{"compound": "Nb3Al", "space_group": "Pm-3n", "system": "free-standing 0.64 nm thick (111) film, 9 atomic layers, both faces Al-terminated", "method": "RPBE on rescaled r2SCAN geometries", "remark": "this method missed its lab check on elements' work functions", "work function [eV]": 3.79}
{"compound": "amorphous oxide with a metal composition of In:Ga:Zn = 1:2:1", "system": "In atom (bonded to 6 O; 3.66 Å from the defect) at interstitial H (charge -1; as a hydroxyl; nearest metals Zn at 2.2 Å, Ga at 2.2 Å, In at 2.7 Å, Zn at 2.8 Å and Ga at 3.1 Å)", "method": "LAK on r2SCAN geometries", "remark": "such values missed their lab check, which had only other elements; a learned potential made the glass; metals trap two of the electrons, and in HSE06 such forms are almost never as stable as charge +1", "quadrupole coupling C_Q of ¹¹⁵In [MHz]": -108}
{"compound": "clean Ta(110) single-crystal surface", "system": "ordered monolayer of the alcohol C12H26O (R-OH → RO* + ½ H2, R = dodecyl)", "method": "r2SCAN+rVV10 on rev-vdW-DF2 geometries", "remark": "not checked against measurements; a small difference, which magnifies errors", "reaction energy per added molecule (on going from 3.72 to 4.35 per nm², negative if favourable) [eV]": -2.9, "reaction energy per added molecule (on going from 4.35 to 5.21 per nm², negative if favourable) [eV]": -2.8}
{"compound": "hydroxylated α-cristobalite SiO2(101) (single silanols, 4.9 OH/nm²)", "system": "band of the bend of OH bonded to Ru and Si (one mode per cell) at the reacting site after the step O-Ru(C5H5)* + HCOOH → O-Ru(O2CH)* + CpH (earlier: RuCp2 binds at O-H and loses Cp as CpH), cell area 1.6 nm²", "method": "r2SCAN+rVV10", "remark": "such values missed their lab check in r2SCAN+rVV10; the product may have lower forms", "harmonic wavenumber [cm-1]": 1040}